First-principles data

a free-standing (-201) film of 6 cation layers cut from θ (C2/m) Al2O3 (indexed on a 11.8 × 2.9 × 5.6 Å cell, 2×1 cell, with 4 H2O taken up on each face per 41 Å² cell) was studied in one-shot HSE06 on r²SCAN+rVV10 orbitals and geometries (remark: not checked against measurements), where its total energy minus the energies of α-phase bulk (corundum, R-3c) and isolated H2O at 0 K equals -110.6 meV per cation and its parent-crystal energy versus bulk α (corundum, R-3c) phase equals 45.1 meV per cation.